{"formula": "Ta₂NbAl₂", "case": "(100) slab, thickness ≈ 14 Å, indices referred to the ordered cell, In substituted for the outermost Al", "xc": "optB88-vdW", "work function [eV]": 4.23}
{"formula": "ZnSc₂Se₄ spinel", "xc": "mBJ", "effective mass of electrons [m_0]": 0.33}
{"formula": "CaWO4", "sg": "C2/c", "case": "V substituting for W, 1 in 4", "xc": "DFT-PBEsol", "total spin moment per cell [μ_B]": 1, "maximum spin magnetic moment on a single atom [μ_B]": 0.142}
{"formula": "orthorhombic Na₂AgP", "sg": "Cmcm", "case": "neutral silver interstitial (Agᵢ), supercell size: 32 atoms", "xc": "r2SCAN+D4", "calculated largest energy gap near the Fermi level [eV]": 0.940, "calculated energy separation between the highest filled and lowest empty states [eV]": 0.000}
{"formula": "MnRh", "sg": "Pm-3m", "case": "neutral Mn vacancy, 32-atom cell", "xc": "DFT-r2SCAN", "density of states within about 0.4 eV of the Fermi energy [states/eV per atom]": 0.835, "DOS spin polarization near E_F [%]": 59.89, "total spin moment per cell [μ_B]": 60.21, "maximum spin magnetic moment on a single atom [μ_B]": 3.591}
{"formula": "tetragonal GdRuSi", "sg": "P4/nmm", "case": "(100) surface, film 8.3 angstroms in thickness", "xc": "DFT-PBEsol", "density of states within about 0.2 eV of the Fermi energy [states/eV per atom]": 0.839, "DOS spin polarization near E_F [%]": -7.19, "maximum spin magnetic moment on a single atom [μ_B]": 6.843}
{"formula": "hexagonal TiW₂NbSe₈", "sg": "P6̄m2", "case": "neutral titanium-on-tungsten antisite (TiW), supercell size: 36 atoms", "xc": "rVV10", "density of states within about 0.4 eV of the Fermi energy [states/eV per atom]": 0.524}
{"formula": "monoclinic cerium diphosphide (CeP₂)", "sg": "P2₁/c", "case": "(010) surface, film 6.2 angstroms in thickness", "xc": "PBEsol+SOC", "density of states within about 0.2 eV of the Fermi energy [states/eV per atom]": 2.060, "maximum spin magnetic moment on a single atom [μ_B]": 0.420, "maximum absolute local orbital moment [μ_B]": 0.573}
{"formula": "YMn2Al5", "sg": "I4/mmm", "xc": "r2SCAN+rVV10", "density of states within about 0.4 eV of the Fermi energy [states/eV per atom]": 0.406, "DOS spin polarization near E_F [%]": -27.60, "maximum spin magnetic moment on a single atom [μ_B]": 3.363}
{"formula": "Hf5Se7Te3", "sg": "P3m1", "case": "neutral Te vacancy (site 3 of 3), 45-atom cell, from the pure elements", "xc": "OFR2", "remark": "doubtful: it includes the strain energy of another functional's geometry", "E_f [eV]": 2.80}
{"formula": "tetragonal Al₂GeTe", "sg": "I4̄2d", "case": "(110) surface, film 6.3 angstroms in thickness", "xc": "PBEsol+D3", "remark": "doubtful: it includes the strain energy of another functional's geometry", "surface energy per unit area [J/m2]": 0.80}
{"formula": "tetragonal La₂Ni₂GeSi", "sg": "P4mm", "case": "neutral vacancy on the nickel sublattice (VNi), 24-atom simulation cell, with respect to the elemental phases", "xc": "DFT (LDA)", "remark": "doubtful: it includes the strain energy of another functional's geometry", "E_f [eV]": 1.40}
{"formula": "hexagonal Ba₃LaRu₂O₉", "sg": "P6₃/mmc", "case": "sulfur atom occupying an oxygen lattice site (SO) (6-fold site), 1 of 18 replaced", "xc": "DFT-r2SCAN", "cell parameter a [Å]": 6.049, "lattice constant c [Å]": 14.74, "average of the 2 shortest interatomic distances from the doping site [Å]": 2.390, "ΔV/V (per-atom volumes) [%]": 2.505}
{"formula": "monoclinic CdHg₂Zn₂Te₅", "sg": "C2", "xc": "DFT-r2SCAN", "m_h* (harmonic average over directions) [m_0]": 0.158}
{"formula": "Co2BiO6", "sg": "P-31m", "case": "(11-20) surface, 9.7 Å film", "xc": "DFT-HSE06", "maximum spin magnetic moment on a single atom [μ_B]": 1.343}
{"formula": "cubic Sr₈N₄O", "sg": "F4̄3m", "case": "(001) surface, film 10.8 angstroms in thickness", "xc": "DFT-r2SCAN", "average nearest-neighbor distance [Å]": 2.510, "height difference between the highest and lowest nuclei in the film [Å]": 8.184, "smallest interatomic separation [Å]": 2.421}